Q: What does DFT (PBE) give for Ti2HfMoC4 (P2/m, no. 10) (+1.2% uniaxial deformation along [001])?
A: The unit cell dimension a is 5.389 Å, the b is 3.115 Å, the lattice constant c is 5.481 Å, the density ρ is 8.005 g/cm^3, the average distance from each atom to its closest neighbor is 2.193 Å and the minimum first-shell coordination distance d_min of Mo is 2.209 Å.

Task: estimate the DFT (PBE) result for Li2FeCoP2 (P-4m2, no. 115) ((001) in-plane biaxial strain of +1%) (remark: doubtful: the average over energy may be far from the value at the Fermi level itself, and can even change the other way).
Answer: DOS within ~0.2 eV of E_F 0.245 states/eV per atom

Q: What does DFT (PBE) give for CoNi2B3 (Amm2, no. 38)?
A: The maximum first-shell bond length around cobalt is 2.161 Å.

Q: What does DFT (PBE) give for a sheet of Al2BN3 (both in-plane lattice constants changed by +1%)?
A: The EA is 2.2 eV.

Task: estimate the HSEsol result for a sheet of GaHO2 (lattice parameters set to AuHO2 values).
Answer: calculated band-gap energy 3.4 eV

Q: What does DFT (PBEsol) give for CdZnIn4O8 (F-43m, no. 216)?
A: The B_0 is 144 GPa.

Task: estimate the PBE+D3(BJ) result for Sn3CuO4 (P4mm).
Answer: volume per atom 16 A^3/atom

Q: What does DFT (PBE) give for GeSi2N4 (Pm, no. 6) ((100) in-plane biaxial strain of +1.2%)?
A: The calculated minimum direct band gap is 3.499 eV.

Q: What does SevenNet-l3i5 (machine-learned potential) give for In4AlSbAs4 (Cm, no. 8)?
A: The B_0 is 50 GPa.

Q: What does DFT (PBEsol) give for ZrCrN2 (P4/mmm, no. 123)?
A: The DOS within ~0.2 eV of E_F is 0.350 states/eV per atom, the average v_F is 5.825 10⁵ m/s, the spin polarization ratio near the Fermi energy is 15.95 % and the largest atomic spin magnetic moment is 2.551 μ_B.

Q: What does DFT (PBEsol) give for RhCo (Fd-3m, no. 227)?
A: The volume per atom is 12 A^3/atom.

Task: estimate the DFT (PBEsol) result for Ga3P2As (I-4m2) (on the lattice of In3P2As) (remark: doubtful).
Answer: G_H 32.48 GPa, Young's modulus E in the Hill approximation 64.29 GPa, elastic stiffness constant C11 66.54 GPa, elastic stiffness constant C12 -5.47 GPa, elastic stiffness constant C13 1.81 GPa and elastic stiffness constant C33 59.61 GPa

Q: What does B3LYP give for AuCo4GaS8 (F-43m, no. 216) (under 8 GPa)?
A: The calculated band-gap energy is 2.0 eV.

Task: estimate the r2SCAN+rVV10 result for Al3B3N4As2 (P3m1, no. 156) (remark: doubtful: it includes the strain energy of another functional's geometry).
Answer: ΔH_f -0.2 eV per atom

Q: What does DFT (PBE) give for Sn3Si (P3m1, no. 156) ((0001)-plane biaxial strain: -3%, cell clamped out of plane)?
A: The total energy per atom referenced to zero strain is 22.42 meV atom⁻¹ and the mean in-plane normal stress in the tension-positive convention is -3.656 GPa.

Task: estimate the DFT (PBEsol) result for a sheet of Nb2SeTe3 (+0.8% uniaxial strain along the shortest lattice vector).
Answer: DOS within ~0.2 eV of E_F 0.904 states/eV per atom, total energy per atom referenced to zero strain 0.086 meV atom⁻¹ and in-plane uniaxial stress (+ tensile, − compressive) 0.359 N/m